Computed values

Ba2Mn2N6Pu [R-3m] was studied in DFT (r2SCAN), where its Ba 5d projected DOS at the Fermi level (states/eV per Ba atom) equals 0.035, its Mn 3d projected DOS at the Fermi level (states/eV per Mn atom) equals 0.16, its Pu 6d projected DOS at the Fermi level (states/eV per Pu atom) equals 0.036, its Pu 5f projected DOS at the Fermi level (states/eV per Pu atom) equals 0.63 and its N 2p projected DOS at the Fermi level (states/eV per N atom) equals 0.031.
Within DFT (r2SCAN), Hf2MoFe3 [R-3m] is found to have a Hf 5d projected DOS at the Fermi level (states/eV per Hf atom) of 0.70, a Mo 4d projected DOS at the Fermi level (states/eV per Mo atom) of 0.56 and a Fe 3d projected DOS at the Fermi level (states/eV per Fe atom) of 0.49.
Pd5Sn2 [Cccm] was studied in DFT (r2SCAN), where its Pd 4d projected DOS at the Fermi level (states/eV per Pd atom) equals 0.27, its Sn 5s projected DOS at the Fermi level (states/eV per Sn atom) equals 0.089 and its Sn 5p projected DOS at the Fermi level (states/eV per Sn atom) equals 0.37.
InP2S3Sc6 [C2/m] was studied in DFT (r2SCAN), where its Sc 3d projected DOS at the Fermi level (states/eV per Sc atom) equals 0.51, its In 5s projected DOS at the Fermi level (states/eV per In atom) equals 0.005, its In 5p projected DOS at the Fermi level (states/eV per In atom) equals 0.45, its P 3p projected DOS at the Fermi level (states/eV per P atom) equals 0.064 and its S 3p projected DOS at the Fermi level (states/eV per S atom) equals 0.061.
La2P4Pd3Rh [P-4m2] was studied in DFT (r2SCAN), where its La 5d projected DOS at the Fermi level (states/eV per La atom) equals 0.33, its La 4f projected DOS at the Fermi level (states/eV per La atom) equals 0.065, its Rh 4d projected DOS at the Fermi level (states/eV per Rh atom) equals 1.13, its Pd 4d projected DOS at the Fermi level (states/eV per Pd atom) equals 0.23 and its P 3p projected DOS at the Fermi level (states/eV per P atom) equals 0.28.
Li3AmP2 [P-3m1] was studied in DFT (r2SCAN), where its Am 6d projected DOS at the Fermi level (states/eV per Am atom) equals 0.20, its Am 5f projected DOS at the Fermi level (states/eV per Am atom) equals 1.83 and its P 3p projected DOS at the Fermi level (states/eV per P atom) equals 0.43.
Ca3Ga8Pt3 [Immm] was studied in DFT (r2SCAN), where its Ca 3d projected DOS at the Fermi level (states/eV per Ca atom) equals 0.23, its Pt 5d projected DOS at the Fermi level (states/eV per Pt atom) equals 0.22, its Ga 4s projected DOS at the Fermi level (states/eV per Ga atom) equals 0.036 and its Ga 4p projected DOS at the Fermi level (states/eV per Ga atom) equals 0.29.
Within DFT (r2SCAN), AgAs2Zr6 [P-62m] is found to have a Zr 4d projected DOS at the Fermi level (states/eV per Zr atom) of 0.91, an Ag 4d projected DOS at the Fermi level (states/eV per Ag atom) of 0.14, an As 4s projected DOS at the Fermi level (states/eV per As atom) of 0.008 and an As 4p projected DOS at the Fermi level (states/eV per As atom) of 0.12.
Within DFT (r2SCAN), Ca3Pb2Pd3Tl [Amm2] is found to have a Ca 3d projected DOS at the Fermi level (states/eV per Ca atom) of 0.28, a Pd 4d projected DOS at the Fermi level (states/eV per Pd atom) of 0.15, a Tl 6s projected DOS at the Fermi level (states/eV per Tl atom) of 0.025, a Tl 6p projected DOS at the Fermi level (states/eV per Tl atom) of 0.74, a Pb 6s projected DOS at the Fermi level (states/eV per Pb atom) of 0.028 and a Pb 6p projected DOS at the Fermi level (states/eV per Pb atom) of 0.61.
Within DFT (r2SCAN), Ge4Mg3Sr2Zn [P-4m2] is found to have a Sr 4d projected DOS at the Fermi level (states/eV per Sr atom) of 0.11, a Zn 3d projected DOS at the Fermi level (states/eV per Zn atom) of 0.010, a Ge 4s projected DOS at the Fermi level (states/eV per Ge atom) of 0.028 and a Ge 4p projected DOS at the Fermi level (states/eV per Ge atom) of 0.37.
Within DFT (r2SCAN), AlHf5 [Cmmm] is found to have a Hf 5d projected DOS at the Fermi level (states/eV per Hf atom) of 1.00 and an Al 3p projected DOS at the Fermi level (states/eV per Al atom) of 0.21.
Within DFT (r2SCAN), Cu2Ga2LaMg [P-3m1] is found to have a La 5d projected DOS at the Fermi level (states/eV per La atom) of 1.36, a La 4f projected DOS at the Fermi level (states/eV per La atom) of 0.080, a Cu 3d projected DOS at the Fermi level (states/eV per Cu atom) of 0.13, a Ga 4s projected DOS at the Fermi level (states/eV per Ga atom) of 0.029 and a Ga 4p projected DOS at the Fermi level (states/eV per Ga atom) of 0.62.
Within DFT (r2SCAN), C2Hf3 [Fddd] is found to have a Hf 5d projected DOS at the Fermi level (states/eV per Hf atom) of 0.39 and a C 2p projected DOS at the Fermi level (states/eV per C atom) of 0.063.
Au3Ba4Br [Cmmm] was studied in DFT (r2SCAN), where its Ba 5d projected DOS at the Fermi level (states/eV per Ba atom) equals 0.38, its Au 5d projected DOS at the Fermi level (states/eV per Au atom) equals 0.012 and its Br 4p projected DOS at the Fermi level (states/eV per Br atom) equals 0.030.
Au12Pd3Pt [P4/mmm] was studied in DFT (r2SCAN), where its Pd 4d projected DOS at the Fermi level (states/eV per Pd atom) equals 0.23, its Pt 5d projected DOS at the Fermi level (states/eV per Pt atom) equals 0.34 and its Au 5d projected DOS at the Fermi level (states/eV per Au atom) equals 0.15.
Within DFT (r2SCAN), S2Sc4SeSi [P2/m] is found to have a Sc 3d projected DOS at the Fermi level (states/eV per Sc atom) of 0.60, a Si 3p projected DOS at the Fermi level (states/eV per Si atom) of 0.10, a Se 4p projected DOS at the Fermi level (states/eV per Se atom) of 0.064 and a S 3p projected DOS at the Fermi level (states/eV per S atom) of 0.052.